When GdFeO3-type BaS$_3$Zr is calculated with GGA-PBEsol, the atomic volume is 24.3 Å³/atom.
We ran GW (G0W0@PBE) on Al$_2$As$_2$GaInSb$_2$ in No. 42 and found that its theoretical band gap is 0.83 eV.
We ran GGA-PBEsol on the (010) surface of SnGe4Se2Te3 in Cm (4.1 Å film) and found that its theoretical band gap is 0.57 eV.
We ran GGA-PBE on a (1 1 0)-oriented surface of 3C-CSi in No. 216 (film thickness: 6.2 Å, termination: H) and found that its theoretical minimum direct energy gap is 2.441 eV. As measured, bulk CSi (cubic, F-43m) has a smallest direct gap of 6.0 eV (300 K).
When a (1 1 0)-oriented surface of SSeSn in No. 74 (8.0 Å thick) is calculated with LDA, the E$_{vac}$ − E$_{VBM}$ is 5.96 eV.
When InO$_4$ScZn in No. 160 is calculated with GGA-PBEsol, the formation energy from the elements is -2.25 eV/atom.
When a (1 0 0)-oriented surface of As$_2$Ga$_3$P in No. 44 (8.0 Å thick) is calculated with r²SCAN+D3(BJ)-ATM (remark: doubtful: it includes the strain energy of another functional's geometry), the surface energy per unit area is 0.87 J/m².
When GaGe$_2$Te$_2$Tl in No. 160 is calculated with PET-MAD-S 1.6+D3(BJ) (machine-learned potential), the c$_{44}$ is 11.30 GPa and the Poisson's ratio (Hill) is 0.259.
When the (111) surface of diamond cubic Si in Fd-3m (9.4 Å film, hydrogen-capped) is calculated with r²SCAN, the E$_{vac}$ − E$_{VBM}$ is 4.95 eV.
We ran PET-OMat-S (machine-learned potential) on a neutral gallium-on-selenium antisite in a sheet of GaSe (selenium-rich, 36 atoms/cell) and found that its energy of formation is 4.05 eV.
When bismuth incorporated on the niobium sublattice in N$_3$NbTi$_2$ in No. 139 (substitution level 1/5) is calculated with GGA-PBEsol, the substitution energy is 7.48 eV.
We ran SevenNet-l3i5 (machine-learned potential) on neutral interstitial oxygen in M'-O$_4$TaY (vs. pure elements, 24 atoms/cell) and found that its energy of formation is 1.89 eV.
We ran PBEsol+D3(BJ) on a nanosheet of InSbSe$_3$ in No. 160 (1 layer thick) and found that its cleavage energy E$_{cl}$ is 0.64 J/m².
When In3Al2GaP3As3 in Cm is calculated with GGA-PBEsol, the formation energy from the elements is -0.28 eV/atom.
We ran GGA-PBE on Mg3ZnSn2O8 in R-3m and found that its average electron effective mass is 0.24 m₀.
When a (11$\bar{2}$0)-oriented surface of FeLiN in No. 186 (8.8 Å thick) is calculated with PW91 (remark: doubtful), the WF is 3.35 eV.